Pd5InGe (space group P4/mmm) by DFT-r2SCAN → phonon-limited resistivity at 300 K along the most conductive direction (r2SCAN) 6.81 micro-ohm cm, r2SCAN electrical resistivity anisotropy ratio (max/min) 1.12, r2SCAN electron-phonon resistivity at 77 K in the Ziman approximation 1.37 micro-ohm cm, r2SCAN phonon-limited TCR at 300 K 0.35 % per K, Drude scattering time τ at 300 K 23.7 fs, Drude plasma frequency calculated with r2SCAN 5.30 eV
SrNiSi$_{3}$ (strontium nickel silicide) (space group I4mm, No. 107) by DFT-r2SCAN → phonon-limited resistivity at 300 K along the most conductive direction (r2SCAN) 16.72 micro-ohm cm, r2SCAN electrical resistivity anisotropy ratio (max/min) 1.9, phonon-limited electrical resistivity at 77 K from the Ziman formula 2.07 micro-ohm cm, r2SCAN phonon-limited TCR at 300 K 0.39 % per K, Drude momentum relaxation time at T = 300 K calculated with r²SCAN 10.4 fs, Drude plasma frequency calculated with r2SCAN 4.86 eV
Th$_{2}$SbP (space group R-3m, No. 166) by DFT-r2SCAN → phonon-limited resistivity at 300 K along the most conductive direction (r2SCAN) 28.60 micro-ohm cm, r2SCAN electrical resistivity anisotropy ratio (max/min) 3.74, r2SCAN electron-phonon resistivity at 77 K in the Ziman approximation 7.17 micro-ohm cm, r2SCAN phonon-limited TCR at 300 K 0.354 % per K, Drude momentum relaxation time at T = 300 K calculated with r²SCAN 21.2 fs, Drude plasma frequency calculated with r2SCAN 2.47 eV
TiNbB2 (space group Amm2) by DFT-r2SCAN → phonon-limited resistivity at 300 K along the most conductive direction (r2SCAN) 7.37 micro-ohm cm, r2SCAN electrical resistivity anisotropy ratio (max/min) 3.3, r2SCAN electron-phonon resistivity at 77 K in the Ziman approximation 0.68 micro-ohm cm, phonon-limited TCR at 300 K 0.48 % per K, Drude momentum relaxation time at T = 300 K calculated with r²SCAN 15.9 fs, Drude plasma frequency calculated with r2SCAN 4.77 eV
TiBeC (space group P-6m2) by DFT-r2SCAN → phonon-limited resistivity at 300 K along the most conductive direction (r2SCAN) 11.97 micro-ohm cm, r2SCAN electrical resistivity anisotropy ratio (max/min) 1.08, r2SCAN electron-phonon resistivity at 77 K in the Ziman approximation 0.47 micro-ohm cm, r2SCAN phonon-limited TCR at 300 K 0.51 % per K, Drude scattering time τ at 300 K 86.7 fs, Drude plasma frequency calculated with r2SCAN 2.11 eV
perovskite LiNiH$_{3}$ by DFT-r2SCAN → phonon-limited resistivity at 300 K along the most conductive direction (r2SCAN) 3.60 micro-ohm cm, r2SCAN electrical resistivity anisotropy ratio (max/min) 1, r2SCAN electron-phonon resistivity at 77 K in the Ziman approximation 0.12 micro-ohm cm, r2SCAN phonon-limited TCR at 300 K 0.667 % per K, Drude momentum relaxation time at T = 300 K calculated with r²SCAN 34.6 fs, Drude plasma frequency calculated with r2SCAN 6.27 eV
Li-Hf-Rh compound LiHfRh$_{2}$ (space group Fm-3m, No. 225) by DFT-r2SCAN → phonon-limited resistivity at 300 K along the most conductive direction (r2SCAN) 7.06 micro-ohm cm, r2SCAN electrical resistivity anisotropy ratio (max/min) 1, r2SCAN electron-phonon resistivity at 77 K in the Ziman approximation 1.17 micro-ohm cm, r2SCAN phonon-limited TCR at 300 K 0.361 % per K, Drude momentum relaxation time at T = 300 K calculated with r²SCAN 21.6 fs, Drude plasma frequency calculated with r2SCAN 5.66 eV
LaNi2As2 (space group P4/nmm) by DFT-r2SCAN → phonon-limited resistivity at 300 K along the most conductive direction (r2SCAN) 42.47 micro-ohm cm